Computed values

Task: estimate the r2SCAN with semicore states result for a Ga atom (bonded to 4 O at 1.82 to 1.91 Å) in amorphous InGaZnO4 of low density (5.53 g/cm³) (defect-free, quenched sample 6) (remark: such values missed their lab check; a learned potential made the glass; the sign means little, as η is near 1).
Answer: ⁷¹Ga quadrupolar coupling constant C_Q 20.0 MHz